[r2SCAN meta-GGA] Mo substituting for Ti at the coincidence interface of C54 TiSi2(001) with Si-terminated 3C-SiC(111), substitutional on Ti, 1.0 Å off the interface plane, area per solute 0.59 nm², surface cells matched 3:7, θ = 10.7°, ε(SiC) = 1.6% and 1%, a < b < c convention (remark: not checked against measurements; an idealized interface, with no sites tried inside the SiC): solute segregation energy, referenced to a substitutional site in bulk TiSi2 (negative values favour segregation) = 0.64 eV